Simulation summary

When HfB [R-3m, #166] (rich: B) is calculated with DFT-r2SCAN, the surface energy of the most stable facet and termination in the B-rich limit is 2.02 J/m² and the work function of the most stable termination of the lowest-energy surface in the B-rich limit is 4.88 eV.
We ran DFT-r2SCAN on α-WB and found that its surface energy of the most stable facet and termination in the B-rich limit is 2.72 J/m² and its work function of the most stable termination of the lowest-energy surface in the B-rich limit is 4.57 eV.
When Nb<sub>5</sub>B<sub>6</sub> [Cmmm, #65] (rich: B) is calculated with DFT-r2SCAN, the surface energy of the most stable facet and termination in the B-rich limit is 2.90 J/m² and the work function of the most stable termination of the lowest-energy surface in the B-rich limit is 5.37 eV.